First-principles data

NbCoRuIr (Pmmm) / DFT (r2SCAN) / elastic constant (C44): 200 GPa / elastic constant (C55): 180 GPa / elastic constant (C66): 173 GPa
Sc₂Mg₂CuAgAu₂ (P-4m2) / DFT (r2SCAN) / electrons per atom (filled shells, Sc 3d): 2.1 / band centre from the Fermi level (filled shells, Sc 3d): -2.08 eV / electrons per atom (filled shells, Cu 3d): 9.8 / band centre from the Fermi level (filled shells, Cu 3d): -3.01 eV / electrons per atom (filled shells, Ag 4d): 9.8 / band centre from the Fermi level (filled shells, Ag 4d): -5.41 eV